Simulation summary

When an O atom (bonded to 2 In and 2 Ga; to 2 In and 1 Ga without the defect; 3.27 Å from the defect) at interstitial H (charge -1; as H on metal; nearest metals Ga at 1.7 Å, In at 1.9 Å, Ga at 3.0 Å, Ga at 3.3 Å and In at 3.3 Å) in amorphous In-Ga-O with In:Ga = 1:2 is calculated with r2SCAN (remark: such values missed their lab check; a learned potential made the glass; usually not the lowest form at this charge), the NQCC C_Q for ¹⁷O is 3.05 MHz and the EFG tensor asymmetry is 0.64.
When an O atom (bonded to 2 In and 1 Ga; 3.73 Å from the defect) at an O vacancy with one H 3.2 Å away (charge -1; as H on metal; the missing O was bonded to 3 In and 1 Ga; the metals nearest to the vacant site are Ga at 1.7 Å, In at 1.8 Å, In at 2.5 Å, Ga at 3.6 Å and Ga at 3.7 Å) in amorphous In-Ga-O with In:Ga = 1:1 is calculated with r2SCAN (remark: such values missed their lab check; a learned potential made the glass; metals trap two of the electrons, and in HSE06 such forms are almost never as stable as charge +1), the NQCC C_Q for ¹⁷O is 3.78 MHz and the EFG tensor asymmetry is 0.34.
We ran LAK on r2SCAN geometries on an O atom (bonded to 1 In, 2 Ga and 1 Zn; 2.44 Å from the defect) at interstitial H (charge -1; as a hydroxyl; nearest metals Ga at 2.4 Å, In at 2.8 Å, Zn at 2.9 Å, Zn at 3.0 Å and Ga at 3.6 Å) in amorphous 3:2:1 indium-gallium-zinc oxide (remark: such values missed their lab check; a learned potential made the glass; it may ionize in a larger cell; metals trap two of the electrons, and in HSE06 such forms are almost never as stable as charge +1; includes a lasting rearrangement of the glass) and found that its NQCC C_Q for ¹⁷O is 2.28 MHz.
We ran HSE06 on r2SCAN geometries on an O atom (bonded to 2 In and 1 Ga; 3.50 Å from the defect) at an O vacancy with one H 4.3 Å away (charge +1; as H on metal; the missing O was bonded to 2 In and 1 Ga; the metals nearest to the vacant site are Ga at 1.9 Å, In at 2.4 Å, In at 2.9 Å, Zn at 3.3 Å and Zn at 4.0 Å) in low-density a-InGaZnO4 (ρ = 4.75 g/cm³) (remark: such values missed their lab check; a learned potential made the glass) and found that its NQCC C_Q for ¹⁷O is 5.31 MHz.
We ran r2SCAN on an O atom (bonded to 1 In, 1 Ga and 1 Zn at 1.89 to 2.10 Å) in amorphous 2:1:3 indium-gallium-zinc oxide (undefected host, quenched structure no. 5) (remark: such values missed their lab check; a learned potential made the glass) and found that its NQCC C_Q for ¹⁷O is 5.21 MHz and its EFG tensor asymmetry is 0.50.
We ran HSE06 on r2SCAN geometries on an O atom (bonded to 1 In and 3 Zn at 1.90 to 2.26 Å) in amorphous In-Zn oxide (In:Zn = 1:2) (defect-free, quenched sample 6) (remark: such values missed their lab check; a learned potential made the glass) and found that its NQCC C_Q for ¹⁷O is -2.26 MHz.
We ran HSE06 on r2SCAN geometries on an O atom (bonded to 3 Ga; 3.56 Å from the defect) at interstitial H (charge +1; as a hydroxyl; nearest metals Ga at 2.3 Å, Zn at 2.3 Å, Ga at 2.4 Å, Ga at 2.5 Å and In at 2.8 Å) in amorphous 1:4:1 indium-gallium-zinc oxide (remark: such values missed their lab check; a learned potential made the glass) and found that its NQCC C_Q for ¹⁷O is 6.45 MHz.
We ran LAK on r2SCAN geometries on an O atom (of a hydroxyl; neighbours Zn at 2.05 Å (which has 5 O), In at 2.20 Å (6 O); H at 0.969 Å; 0.97 Å from the defect) at interstitial H (charge +1; as a hydroxyl; nearest metals Zn at 2.4 Å, In at 2.6 Å, In at 2.8 Å, In at 2.8 Å and In at 3.4 Å) in amorphous In-Zn-O with In:Zn = 2:1 (remark: such values missed their lab check; a learned potential made the glass; includes a lasting rearrangement of the glass) and found that its NQCC C_Q for ¹⁷O is -6.93 MHz and its EFG tensor asymmetry is 0.60.
We ran HSE06 on r2SCAN geometries on an O atom (bonded to 1 Ga and 2 Zn; 3.06 Å from the defect) at interstitial H (charge -1; as H on metal; nearest metals Zn at 1.6 Å, Zn at 1.8 Å, Ga at 2.9 Å, Zn at 3.2 Å and Zn at 3.3 Å) in amorphous Ga-Zn-O with Ga:Zn = 1:1 (remark: such values missed their lab check; a learned potential made the glass; usually not the lowest form at this charge) and found that its NQCC C_Q for ¹⁷O is 3.69 MHz.
When an O atom (bonded to 3 Ga; 3.98 Å from the defect) at an O vacancy (charge 0; the missing O was bonded to 3 Ga; nearest metals Ga at 1.4 Å, Ga at 1.5 Å, Ga at 2.8 Å, Ga at 3.4 Å and Ga at 3.6 Å) in amorphous Ga-Zn-O with Ga:Zn = 2:1 is calculated with r2SCAN (remark: such values missed their lab check; a learned potential made the glass; includes a lasting rearrangement of the glass), the NQCC C_Q for ¹⁷O is 5.49 MHz and the EFG tensor asymmetry is 0.25.
When an O atom (bonded to 1 In, 1 Ga and 1 Zn; 3.95 Å from the defect) at interstitial H (charge -1; as a hydroxyl; nearest metals Zn at 2.4 Å, Ga at 2.6 Å, Zn at 2.6 Å, Ga at 2.7 Å and Zn at 2.8 Å) in amorphous 1:1:4 indium-gallium-zinc oxide is calculated with LAK on r2SCAN geometries (remark: such values missed their lab check; a learned potential made the glass; the structure isn't a minimum in HSE06; it may ionize in a larger cell; metals trap two of the electrons, and in HSE06 such forms are almost never as stable as charge +1; includes a lasting rearrangement of the glass), the NQCC C_Q for ¹⁷O is 3.60 MHz.
We ran r2SCAN on an O atom (bonded to 1 In, 1 Ga and 1 Zn; 3.83 Å from the defect) at an O vacancy holding two H (charge +2; as one H on metal and a hydroxyl; the missing O was bonded to 2 In and 1 Ga; nearest metals Ga at 1.7 Å, In at 2.3 Å, In at 2.9 Å, In at 3.3 Å and Zn at 3.4 Å) in amorphous 3:1:1 indium-gallium-zinc oxide (remark: such values missed their lab check; a learned potential made the glass; includes a lasting rearrangement of the glass) and found that its NQCC C_Q for ¹⁷O is 5.23 MHz and its EFG tensor asymmetry is 0.66.
We ran LAK on r2SCAN geometries on an O atom (bonded to 3 Ga; 3.66 Å from the defect) at interstitial H (charge +1; as a hydroxyl; nearest metals Ga at 2.3 Å, Ga at 2.5 Å, Ga at 2.7 Å, In at 2.9 Å and In at 3.1 Å) in amorphous In-Ga-O with In:Ga = 1:5 (remark: such values missed their lab check; a learned potential made the glass) and found that its NQCC C_Q for ¹⁷O is 3.58 MHz.
When an O atom (bonded to 2 Ga and 1 Zn; 3.00 Å from the defect) at an O vacancy (charge +2; the missing O was bonded to 2 In, 1 Ga and 1 Zn; nearest metals Zn at 2.0 Å, Ga at 2.5 Å, In at 2.6 Å, In at 2.7 Å and Ga at 2.8 Å) in amorphous 2:1:2 indium-gallium-zinc oxide is calculated with LAK on r2SCAN geometries (remark: such values missed their lab check; a learned potential made the glass), the NQCC C_Q for ¹⁷O is 5.11 MHz.
We ran HSE06 on r2SCAN geometries on an O atom (bonded to 4 In; 1.94 Å from the defect) at an O vacancy (charge +2; the missing O was bonded to 2 In and 1 Ga; nearest metals In at 2.0 Å, In at 2.1 Å, Ga at 2.4 Å, In at 2.9 Å and Ga at 3.4 Å) in amorphous In-Ga-O with In:Ga = 2:1 (remark: such values missed their lab check; a learned potential made the glass; includes a lasting rearrangement of the glass) and found that its NQCC C_Q for ¹⁷O is -2.42 MHz.
We ran LAK on r2SCAN geometries on an O atom (bonded to 1 In, 1 Ga and 2 Zn; 3.00 Å from the defect) at an O vacancy with one H 2.3 Å away (charge -1; as H on metal; the missing O was bonded to 1 In, 1 Ga and 1 Zn; the metals nearest to the vacant site are Ga at 1.6 Å, In at 1.8 Å, Zn at 2.6 Å, Zn at 2.9 Å and Ga at 3.4 Å) in amorphous 2:1:1 indium-gallium-zinc oxide (remark: such values missed their lab check; a learned potential made the glass; metals trap two of the electrons, and in HSE06 such forms are almost never as stable as charge +1; the sign means little, as η is near 1) and found that its NQCC C_Q for ¹⁷O is -2.62 MHz.
We ran r2SCAN on an O atom (bonded to 4 In; 3.17 Å from the defect) at interstitial H (charge -1; as H on metal; nearest metals In at 1.9 Å, In at 2.7 Å, In at 2.9 Å, In at 3.1 Å and In at 3.2 Å) in a-In2O3 (remark: such values missed their lab check; a learned potential made the glass; usually not the lowest form at this charge) and found that its NQCC C_Q for ¹⁷O is -1.92 MHz and its EFG tensor asymmetry is 0.26.
We ran HSE06 on r2SCAN geometries on an O atom (bonded to 3 In and 1 Ga; 2.97 Å from the defect) at interstitial H (charge -1; as a hydroxyl; nearest metals In at 2.4 Å, Ga at 2.6 Å, In at 2.6 Å, In at 2.7 Å and In at 2.8 Å) in amorphous In-Ga-O with In:Ga = 3:1 (remark: such values missed their lab check; a learned potential made the glass; it may ionize in a larger cell; metals trap two of the electrons, and in HSE06 such forms are almost never as stable as charge +1) and found that its NQCC C_Q for ¹⁷O is -2.53 MHz.
When an O atom (bonded to 2 In and 1 Zn; 3.71 Å from the defect) at an O vacancy with one H 3.4 Å away (charge -1; as H on metal; the missing O was bonded to 4 Zn; the metals nearest to the vacant site are In at 1.8 Å, Zn at 1.9 Å, Zn at 1.9 Å, Zn at 2.7 Å and Zn at 3.1 Å) in amorphous In-Zn-O with In:Zn = 1:3 is calculated with LAK on r2SCAN geometries (remark: such values missed their lab check; a learned potential made the glass; it may ionize in a larger cell; metals trap two of the electrons, and in HSE06 such forms are almost never as stable as charge +1; the sign means little, as η is near 1), the NQCC C_Q for ¹⁷O is -2.99 MHz.
We ran HSE06 on r2SCAN geometries on an O atom (bonded to 4 In; 3.94 Å from the defect) at an O vacancy (charge +2; the missing O was bonded to 2 In and 2 Zn; nearest metals Zn at 2.3 Å, In at 2.4 Å, In at 2.4 Å, Zn at 2.7 Å and In at 3.8 Å) in amorphous In-Zn oxide (In:Zn = 5:1) (remark: such values missed their lab check; a learned potential made the glass) and found that its NQCC C_Q for ¹⁷O is 2.63 MHz.
We ran HSE06 on r2SCAN geometries on an O atom (bonded to 2 Ga and 1 Zn; 2.10 Å from the defect) at an O vacancy holding two H (charge +2; as one H on metal and a hydroxyl; the missing O was bonded to 2 Ga and 1 Zn; nearest metals Ga at 1.8 Å, Ga at 2.1 Å, Zn at 2.5 Å, Ga at 2.9 Å and Ga at 3.1 Å) in amorphous Ga-Zn-O with Ga:Zn = 5:1 (remark: such values missed their lab check; a learned potential made the glass) and found that its NQCC C_Q for ¹⁷O is -4.85 MHz.
We ran HSE06 on r2SCAN geometries on an O atom (bonded to 3 In and 1 Zn at 2.02 to 2.33 Å) in amorphous 10:1:1 indium-gallium-zinc oxide (undefected host, quenched structure no. 5) (remark: such values missed their lab check; a learned potential made the glass) and found that its NQCC C_Q for ¹⁷O is 2.40 MHz.
We ran LAK on r2SCAN geometries on an O atom (bonded to 4 Zn; 2.86 Å from the defect) at an O vacancy (charge +2; the missing O was bonded to 1 Ga and 2 Zn; nearest metals Zn at 2.0 Å, Ga at 2.0 Å, Zn at 2.2 Å, Ga at 3.2 Å and Zn at 3.2 Å) in amorphous Ga-Zn-O with Ga:Zn = 1:2 (remark: such values missed their lab check; a learned potential made the glass; includes a lasting rearrangement of the glass) and found that its NQCC C_Q for ¹⁷O is 1.18 MHz.
We ran HSE06 on r2SCAN geometries on an O atom (bonded to 1 In, 1 Ga and 1 Zn; to 2 In, 1 Ga and 1 Zn without the defect; 1.79 Å from the defect) at an O vacancy (charge +2; the missing O was bonded to 3 In and 1 Ga; nearest metals Ga at 2.3 Å, In at 2.6 Å, In at 2.6 Å, In at 2.6 Å and Zn at 2.7 Å) in amorphous 4:1:1 indium-gallium-zinc oxide (remark: such values missed their lab check; a learned potential made the glass) and found that its NQCC C_Q for ¹⁷O is -3.50 MHz.